Zn2HgS2Se (P3m1, No. 156) / r2SCAN meta-GGA / CBM effective mass 0.12 m_0
CsBH4 (F-43m, No. 216), (001) surface, slab thickness = 3.6 Å / r2SCAN meta-GGA / surface energy 0.11 J/m2
LaCu6In6 (C2/m), Sn substituting for In (site 2 of 3), 1 in 12 / HSE06 hybrid DFT / energy of substitution 0.21 eV
Si4C3Ge (Pmn21, No. 31), neutral vacant Si site (next to 3 C), 32-site supercell / HSE06 hybrid DFT / D(E) averaged from about 0.4 eV below to about 0.4 eV above E_F 0.098 states/eV per atom
ScSeS (P-1), (100) surface, 7.4 Å film / DFT (PBEsol) / surface energy 0.67 J/m2
Ba2LaTaO6 (R-3), Ir substituting for Ta, 1 in 4 / DFT (PBEsol) / energy of substitution 8.01 eV
Ga2Al5As7 (Cm), neutral As interstitial, 42-atom cell, from the pure elements / r²SCAN+D3(BJ) (remark: doubtful: it includes the strain energy of another functional's geometry) / defect formation enthalpy ΔH_f 3.55 eV
AgSbS2 (Pnma, No. 62), (100) surface, slab thickness = 12.3 Å / r2SCAN meta-GGA / E_vac − E_CBM 4.84 eV
TiAl3-type InPd3 (I4/mmm, No. 139), Ir substituting for In, substituted fraction x = 1/8 / r²SCAN+SOC / energy of substitution 2.75 eV
CuScBaSe3 (P21/m, No. 11), Sb substituting for Se (next to 1 Cu and 2 Sc), substituted fraction x = 1/12 / DFT (PBEsol) / energy of substitution 2.71 eV
Zn4Sc2MgCa (R-3m, No. 166), neutral Sc antisite on the Zn site (next to 3 Ca, 1 Mg, 4 Sc and 6 Zn), 32-atom cell, chemical potentials of the pure elements / MS-PBEl (remark: doubtful: it includes the strain energy of another functional's geometry) / defect formation enthalpy ΔH_f 1.65 eV
Al4ZnMgO8 (R3m, No. 160), N substituting for O (next to 2 Al, 1 Mg and 1 Zn), substituted fraction x = 1/16 / r2SCAN meta-GGA / lattice parameter a 5.715 angstrom / lattice parameter c 14.16 angstrom / mean dopant-site bond length (CN = 4) 1.936 angstrom / lattice volume change on a per-atom basis 0.579 %
Rb2MnCl6 (Fm-3m) / vdW-DF-cx / largest local spin magnetic moment μ_spin 2.859 Bohr magnetons
Ti5HfC3N3 (P4mm, No. 99), neutral vacant N site (site 2 of 3), 48-site supercell / HISS / D(E) averaged from about 0.4 eV below to about 0.4 eV above E_F 0.232 states/eV per atom
Nb8N (P42/mnm, No. 136), W substituting for Nb (14-fold site), substituted fraction x = 1/32 / r²SCAN+SOC / D(E) averaged from about 0.4 eV below to about 0.4 eV above E_F 0.814 states/eV per atom
TiVCN (R3m, No. 160), P substituting for N (next to 6 Ti), substituted fraction x = 1/8 / r²SCAN+D3(BJ) / energy of substitution 4.36 eV